First-principles data

We ran r²SCAN shifted to the HSE06 gap on monoclinic TiGa2SrO6 (#15) and found that its refractive index at 589 nm (perpendicular to the bc plane) is 1.81, its refractive index at 589 nm (along b) is 1.84 and its refractive index at 589 nm (along c) is 1.90. We ran r²SCAN on tetragonal Ni2CoMgC (#123) and found that its volume is 11 Å³ per atom. When monoclinic manganese selenophosphate (MnPSe3) (#12) is calculated with r²SCAN+rVV10, the nearest neighbours (P–Se) is 2.19 Å and the nearest neighbours (Mn–Se) is 2.71 Å. When monoclinic MnCdRbCl5 (#15) is calculated with r²SCAN+U+rVV10 shifted to the HSE06 gap, the refractive index at long wavelengths is 1.71, the electronic permittivity is 2.93, the refractive index at 589 nm is 1.74, the birefringence at long wavelengths is 0.030, the birefringence at 589 nm is 0.033 and the Abbe number is 36. We ran r²SCAN on tetragonal Al4Cu3PtCa2 (#115) and found that its reflectance (450 nm) is 61 %, its reflectance (550 nm) is 72 %, its reflectance (633 nm) is 72 % and its reflectance (650 nm) is 71 %. We ran r²SCAN on Sr2PtZn6 (P-3m1) and found that its width of hyperbolic range is 0.00 eV and its mean interband ε2 from 800 to 2500 nm is 48. We ran r²SCAN on Ca2MgPt7P3 (I-4m2) and found that its states at Fermi level with spin-orbit coupling is 0.27 per eV per atom and its cohesive energy with spin-orbit coupling is 5.00 eV/atom. We ran HSE on monoclinic C13H16S5 (#4) and found that its calculated least direct gap is 2.85 eV and its calculated band gap with spin-orbit coupling is 2.83 eV. We ran r²SCAN+rVV10 on hexagonal Bi2PtCa6 (#189) and found that its net spin moment (with spin-orbit coupling) is 0.59 μB per formula unit. When tetragonal Al4PdY5 (#123) is calculated with r²SCAN, the resistivity times mean free path along worst axis is 51.1 ×10⁻¹⁶ Ω m². When Sc2Ni12As7 (P-6) is calculated with r²SCAN, the nearest neighbours (Ni–As) is 2.25 Å and the nearest neighbours (Sc–As) is 2.87 Å. We ran r²SCAN+U on BaCu4O4 (P4/nbm) and found that its nearest neighbours (Cu–O) is 1.80 Å and its nearest neighbours (Ba–O) is 2.76 Å.